| Crystal | System | Functional | Remark | ZPE-uncorrected overall barrier [eV] | Zero-point energy (ZPE) contribution to the activation barrier [eV] | Rate prefactor ν at 300 °C [s⁻¹] |
|---|---|---|---|---|---|---|
| outward diffusion of H at the TiN(100) surface | weakest-bound of 7 H adatoms per supercell (9.8 atoms/nm²), from its preferred site 2.15 to 4.3 Å below the surface to its preferred subsurface site in the top 2.15 Å, others still adsorbed | rev-vdW-DF2 | not checked against measurements | 0.40 | -0.07 | 1.1e+13 |